First-principles data

* CdHgZnTe3 (Imm2), (100)-oriented surface, 9.0 Å thick film: DFT-PBEsol surface energy σ 0.25 J/m^2
* Ir2NiSi6 (C2/m), neutral Ni vacancy, 36-atom cell: revPBE electronic DOS in a window of about ±0.4 eV centered on the Fermi energy 0.287 states/eV per atom
* hexagonal CdTe (P63mc), (10-10)-oriented surface, 3.9 Å thick film: DFT (LDA) average distance from each atom to its closest neighbor 2.721 Å, extent of the slab's atomic coordinates along the surface normal 2.049 Å, shortest nearest-neighbor distance 2.721 Å
* GaAlO3 (P1), neutral Al-on-Ga antisite (6-fold site), 30-atom cell, from the pure elements: DFT (LDA) (remark: doubtful: it includes the strain energy of another functional's geometry) defect formation enthalpy ΔHf -3.05 eV